DFT results

B1 cadmium oxide(110) slab, d_slab = 10.0 Å by DFT-PBEsol => mean nearest-neighbour (NN) spacing 2.283 angstrom, slab thickness between the outermost nuclei 8.157 angstrom, shortest interatomic contact 2.254 angstrom